Computed values

Compound	Case	Method	Remark	Result
AlMe2Cl adsorbed on bare amorphous InGaZnO4	molecular adsorption, coverage 0.86 nm⁻²	r2SCAN+rVV10	one small patch, and a learned potential made the glass; at best metastable, as a reacted form is lower in r2SCAN+rVV10	min. d(Cl–Zn), adsorbate Cl to surface Zn 2.31 Å; min. d(Al–O), adsorbate Al to surface O 1.82 Å; largest Al-Cl bond length change, adsorbed minus free molecule 0.274 Å; largest Al-C bond length change, adsorbed minus free molecule 0.013 Å
BCl3 adsorbed on hydroxylated wurtzite ZnO(0001), with 5.6 bridging OH per nm²	coverage 0.92 per nm², intact	r2SCAN+rVV10	the slab has an unscreened polarization field; at best metastable, as a reacted form is lower in r2SCAN+rVV10; a bond of the surface opens	min. d(Cl–Zn), adsorbate Cl to surface Zn 2.61 Å; min. d(B–O), adsorbate B to surface O 1.34 Å; largest B-Cl bond length change, adsorbed minus free molecule 0.306 Å
Cl atom adsorbed on Rh(111) at a Zn precoverage of 11.9 nm⁻²	slab cell with a surface area of 1.01 nm²	rev-vdW-DF2	the surface itself rearranges; the layer rearranges into a higher form than its reference, and a lower one may exist	minimum bond length from adsorbed-species chlorine to surface zinc 2.35 Å